Crystal & Case & Method & Remark & Result \\
\hline
Si(111) terminated with one H per outermost Si atom & etch step (*Si)SiH2Cl → *SiH + SiHCl(g) (SiHCl leaving), lateral cell area of 1.15 nm² & ωB97M-V//r2SCAN+rVV10 with a CCSD(T) cluster correction & r2SCAN+rVV10 missed its lab check on barriers; the products lie above the transition state; the saddle covers only part of the step & activation barrier 1.96 eV; overall barrier height with desorption, max(E$_j$ − E$_i$) for state j after state i 2.37 eV \\
amorphous SiO$_2$ after drying, with exposed, strained Si and a free OH coverage of 1.4 per nm² & reaction SiH3Cl → SiH3* + Cl* (opening one of the surface's Si-O bonds), lateral cell area: 1.45 nm² & ωB97M-V//r2SCAN+rVV10 & r2SCAN+rVV10 missed its lab check on barriers; an unconfirmed saddle; one patch of a glass that a learned potential made; the slab has a lower form & activation barrier relative to the adsorbed state 0.39 eV; TS energy relative to separated reactants -0.15 eV \\